Simulation summary

1. HfTi2Nb4Mo (R3m): Eliashberg theory (on r²SCAN's linear response, with PBEsol's spin-orbit correction) clean-limit coherence length 8 nm, λ⟨ω²⟩ (r2SCAN, with any SOC correction) 362 meV², logarithmic moment ω_log of the Eliashberg spectral function at the r2SCAN level, after any spin-orbit correction 13.6 meV
2. HfTa3Nb4 (Im-3m), spin-orbit: if heavy: Eliashberg theory (on r²SCAN's linear response, with PBEsol's spin-orbit correction) clean-limit coherence length 15 nm, superconducting gap variation across the Fermi surface (r2SCAN, SOC-corrected where applicable) 18 %, λ⟨ω²⟩ (r2SCAN, with any SOC correction) 288 meV²
3. cubic Ti7TaN8 (Fm-3m, #225): Eliashberg theory (on r²SCAN's linear response, with PBEsol's spin-orbit correction) clean-limit coherence length 29 nm, λ⟨ω²⟩ (r2SCAN, with any SOC correction) 1285 meV², logarithmic moment ω_log of the Eliashberg spectral function at the r2SCAN level, after any spin-orbit correction 28.5 meV
4. skutterudite NiSb3, spin-orbit: if heavy: Eliashberg theory (on r²SCAN's linear response, with PBEsol's spin-orbit correction) clean-limit coherence length 1067 nm, λ⟨ω²⟩ (r2SCAN, with any SOC correction) 94 meV²